Computed values

S at the Σ5 (310)[001] symmetric tilt boundary in body-centred cubic Mo (interstitial segregant, 3.19 atoms/nm² of boundary) was studied in PBEsol + Landauer transport (remark: the same calculation in r2SCAN missed its lab check on pure metals' clean boundaries; the solute changed the boundary's structure; may not be converged), where its solute-induced increase in specific grain boundary resistance equals 0.238 fΩ m², its area-normalized resistance equals 0.876 fΩ m², its ⟨R⟩, average electron reflection probability equals 52.6 % and its area-normalised Landauer conductance, G/A equals 0.6004 ×10¹⁵ S/m².
Within r2SCAN + Landauer transport, interstitially dissolved carbon at the asymmetric 70° boundary between (10 -6 -4 1) and (8 -6 -2 -9) facing planes in hcp ruthenium (stability rank 59 (of 94 sites, from the most stable down) by ML interatomic potential, 0.99 solute atoms per nm² of area) (remark: this method missed its lab check on pure metals' clean boundaries) is found to have a solute-induced increase in specific grain boundary resistance of 0.112 fΩ m², an area-normalized resistance of 0.872 fΩ m², a 1 − T̄ for electrons incident from the (10 -6 -4 1) grain (T̄ = mean transmission probability) of 55.2 %, a 1 − T̄ for electrons incident from the (8 -6 -2 -9) grain (T̄ = mean transmission probability) of 60.6 % and an area-normalised Landauer conductance, G/A of 0.6643 ×10¹⁵ S/m².
Within r2SCAN + Landauer transport, the Mn_Si substitutional defect at the (110) twin boundary of MnP-type NiSi (solute coverage 2.94 atoms/nm²) (remark: this method missed its lab check on pure metals' clean boundaries; what a magnetic solute adds depends strongly on the functional; may not be converged) is found to have a solute-induced increase in specific grain boundary resistance of 0.48 fΩ m², an area-normalized resistance of 1.65 fΩ m², a ⟨R⟩, average electron reflection probability of 49.9 % and an area-normalised Landauer conductance, G/A of 0.3029 ×10¹⁵ S/m².
Within PBEsol + Landauer transport, O at the Σ11 STGB (boundary plane (113), tilt axis [1-10]) in fcc Cu (interstitial segregant, 3.14 atoms/nm² of boundary) (remark: the same calculation in r2SCAN missed its lab check on pure metals' clean boundaries; may not be converged) is found to have a solute-induced increase in specific grain boundary resistance of 0.292 fΩ m², an area-normalized resistance of 0.357 fΩ m², a ⟨R⟩, average electron reflection probability of 28.8 % and an area-normalised Landauer conductance, G/A of 0.8084 ×10¹⁵ S/m².